La4 Mg1 O8 Zn1 (space group Cmmm, no. 65) by PBE+D3+U (remark: doubtful: it includes the strain energy of another functional's geometry) -> excess enthalpy over a mechanical mixture of I4/mmm MgLa2O4 and I4/mmm ZnLa2O4 0.365 meV atom⁻¹